Calculated properties

Calculations on a surface Ti atom (bonded to 5 O, and to F of the adsorbate; 1.7 Å below the adsorbate-free surface's top heavy atom; one of 2 alike) beside intact adsorbed SiF4 on hydroxylated anatase TiO₂ (001) facet with 4.7 singly coordinated OH groups per nm² (coverage 0.78 per nm²) with r²SCAN ΔSCF on r²SCAN+rVV10 geometries (remark: its lab check passed, but had no case like this; the real surface's full reconstruction is left out; less sure for a transition metal in a compound) yield a core-level Ti 2p3/2 binding-energy shift (relative to the substrate's own line) of 0.11 eV, an initial-state part of the Ti 2p3/2 shift (relative to the substrate's own line) of -0.11 eV and a final-state (screening) part of the Ti 2p3/2 shift (relative to the substrate's own line) of 0.22 eV.